Computed values

DFT (LDA) run on orthorhombic tungsten carbide W3C (Pnma) finished: near-Fermi-level density of states (DOS, window half-width ≈ 0.4 eV) = 0.457 states/eV per atom
DFT (LDA) run on WV3SeTe7 (Pm) finished: near-Fermi-level density of states (DOS, window half-width ≈ 0.4 eV) = 0.675 states/eV per atom
DFT-PBEsol run on rhombohedral tantalum tungsten carbide TaWC2 (R-3m) finished: near-Fermi-level density of states (DOS, window half-width ≈ 0.4 eV) = 0.406 states/eV per atom
DFT-PBEsol run on tetragonal molybdenum phosphide Mo3P (I-42m), -1.2% biaxial strain in the (001) plane finished: near-Fermi-level density of states (DOS, window half-width ≈ 0.4 eV) = 0.672 states/eV per atom, strain energy = 6.292 meV per atom, average in-plane stress (σ_xx + σ_yy)/2 (tensile > 0) = -5.799 GPa
DFT-PBE run on hexagonal Ag-Cd compound Ag2Cd (P6_3/mmc), on the lattice of Cu2Cd finished: near-Fermi-level density of states (DOS, window half-width ≈ 0.4 eV) = 0.315 states/eV per atom
DFT (LDA) run on Zr4Cr2C3N3 (P4mm), no spin finished: near-Fermi-level density of states (DOS, window half-width ≈ 0.4 eV) = 0.720 states/eV per atom
LAK run on monoclinic Ti6CN5 (C2/m), +2.25% biaxial strain in the (100) plane, other dimensions held finished: near-Fermi-level density of states (DOS, window half-width ≈ 0.4 eV) = 0.366 states/eV per atom
rev-vdW-DF2 run on Al2NAs (P3m1), at 2 GPa finished: near-Fermi-level density of states (DOS, window half-width ≈ 0.4 eV) = 0.241 states/eV per atom
DFT-PBE run on cubic perovskite SrCoO3, spins ferromagnetic finished: near-Fermi-level density of states (DOS, window half-width ≈ 0.4 eV) = 0.702 states/eV per atom, electron spin polarization in an energy window around E_F = -72.06 %, highest spin magnetic moment among all atomic sites = 1.853 Bohr magnetons [experiment: SrCoO3 (cubic perovskite, Pm-3m): ordered moment = 2.5 μB (single crystal, for Co, high-pressure synthesis)]
DFT-PBEsol run on orthorhombic Fe-Pt-Ni compound Fe3PtNi8 (Pmmm), +1.5% biaxial strain in the (100) plane finished: near-Fermi-level density of states (DOS, window half-width ≈ 0.4 eV) = 0.920 states/eV per atom, electron spin polarization in an energy window around E_F = -55.36 %, highest spin magnetic moment among all atomic sites = 2.907 Bohr magnetons, strain energy = 4.141 meV per atom, average in-plane stress (σ_xx + σ_yy)/2 (tensile > 0) = 3.950 GPa
DFT-r2SCAN run on orthorhombic Cu2In2HfSnO8 (Imm2) finished: near-Fermi-level density of states (DOS, window half-width ≈ 0.4 eV) = 0.221 states/eV per atom, electron spin polarization in an energy window around E_F = -64.62 %, highest spin magnetic moment among all atomic sites = 0.166 Bohr magnetons
TPSS run on trigonal mercury sulfide HgS (P3_121) (remark: doubtful) finished: near-Fermi-level density of states (DOS, window half-width ≈ 0.4 eV) = 0.249 states/eV per atom
DFT-PBE run on WTi3O8 (C2/m), +1.5% biaxial strain in the (010) plane finished: near-Fermi-level density of states (DOS, window half-width ≈ 0.4 eV) = 0.470 states/eV per atom, electron spin polarization in an energy window around E_F = 24.30 %, highest spin magnetic moment among all atomic sites = 0.375 Bohr magnetons, strain energy = 5.097 meV per atom, average in-plane stress (σ_xx + σ_yy)/2 (tensile > 0) = 5.165 GPa
DFT-PBE run on monoclinic Sb5AlP6 (Pm) finished: near-Fermi-level density of states (DOS, window half-width ≈ 0.4 eV) = 0.192 states/eV per atom
r²SCAN+rVV10 run on NbSeTe (P63mc) (remark: doubtful) finished: near-Fermi-level density of states (DOS, window half-width ≈ 0.4 eV) = 0.718 states/eV per atom
DFT-PBEsol run on Hf2VNbO8 (Pmm2) finished: near-Fermi-level density of states (DOS, window half-width ≈ 0.4 eV) = 0.248 states/eV per atom, electron spin polarization in an energy window around E_F = 69.77 %, highest spin magnetic moment among all atomic sites = 1.658 Bohr magnetons